{"compound": "β-ZrF4(100)", "system": "ligand transfer F* + SiCl(CH3)3 → Cl* + SiF(CH3)3, which hands Cl to a top Zr atom (originally bonded to 6 F), 1.54 nm² cell", "method": "rev-vdW-DF2//r2SCAN+rVV10", "remark": "not checked against measurements", "energy of the most strongly bound state found (relative to the separated reactants) [eV]": -1.06, "reaction energy (from the most strongly bound state found to the separated products) [eV]": 0.98}
{"compound": "(110) MgF2", "system": "ligand transfer F* + AlCl2(CH3) → Cl* + AlFCl(CH3), which hands Cl to a top Mg atom (originally bonded to 5 F), 1.58 nm² surface cell", "method": "rev-vdW-DF2//r2SCAN+rVV10", "remark": "not checked against measurements", "energy of the most strongly bound state found (relative to the separated reactants) [eV]": -2.03}
{"compound": "(100) HfF4", "system": "ligand transfer F* + SiCl(CH3)3 → Cl* + SiF(CH3)3, which hands Cl to a top Hf atom (originally bonded to 6 F), 1.52 nm² surface cell", "method": "ωB97M-V//r2SCAN+rVV10", "remark": "not checked against measurements", "energy of the most strongly bound state found (relative to the separated reactants) [eV]": -1.54, "reaction energy (from the most strongly bound state found to the separated products) [eV]": 1.38}
{"compound": "(110) ZnF2", "system": "ligand transfer F* + GeCl4 → Cl* + GeFCl3, which hands Cl to a top Zn atom (originally bonded to 5 F), 1.65 nm² surface cell", "method": "rev-vdW-DF2//r2SCAN+rVV10", "remark": "not checked against measurements", "energy of the most strongly bound state found (relative to the separated reactants) [eV]": -0.87, "reaction energy (from the most strongly bound state found to the separated products) [eV]": 0.72}